Within PBE+rVV10L, TiIn₃O₆ in R3, no. 146 (remark: doubtful: it includes the strain energy of another functional's geometry) is found to have a formation energy of -1.94 eV per atom.